LAK on r2SCAN geometries gives an O atom (bonded to 2 In and 1 Zn at 1.99 to 2.11 Å) in low-density non-crystalline InGaZnO$_4$ (mass density 5.24 g/cm³) (melt-quench model no. 3, without defects) (remark: such values missed their lab check; a learned potential made the glass) a ¹⁷O quadrupole coupling C_Q (eQV_zz/h) of 3.22 MHz.